Computed values

We ran HSE06 on luzonite AlGa3As4 (P-43m) (remark: doubtful: it includes the strain energy of another functional's geometry) and found that its mixing enthalpy with respect to F-43m GaAs and F-43m AlAs is 2.045 meV/atom.